When KBiTi2O6 (Fm-3m) is calculated with PBE+SOC (remark: doubtful), the mean electron mass is 0.34 m_e.
When AuI (P63mc) is calculated with HSE06+D3(BJ), the calculated band gap is 0.71 eV.